First-principles data

Calculations on matlockite-type strontium bromide fluoride with the Bethe-Salpeter equation (on r²SCAN's bands) yield a Bethe-Salpeter binding energy E_b of the first singlet exciton of 0.651 eV, an energy offset ΔE of the lowest optically bright exciton from the lowest singlet state of 351 meV and a ΔE_ST of 171.6 meV.